Simulation summary

According to PBEsol, cesium lead chloride (R$\bar{3}$c) (in the unit cell of CsPbBr$_{3}$) has a theoretical minimum direct band gap of 2.332 eV.
At the HSE06 level, NaLiRaSnSe4 (I-4) shows a theoretical minimum direct band gap of 2.975 eV.